Computed values

the reaction Ru(cymene)(tmm)* → Ru(cyclo[C(CH(CH3)2)CHCHC(CH2)CHCH])(tmm)* + H* on Ru(0001) precovered with 7.5 O per nm², 1.59 nm² cell, cymene: p-cymene, tmm: trimethylenemethane
functional: harmonic transition-state theory on rev-vdW-DF2
remark: this method missed its lab check on clean surfaces' barriers; the barrier may be too high, as the path starts above the reactants' lowest state; any barrier to entering the layer is left out; may be too fast, as any rise to the separated fragments isn't counted
log10 of the unblocked reaction probability per gas-surface encounter at 300 °C (no blocking by the layer): 0.0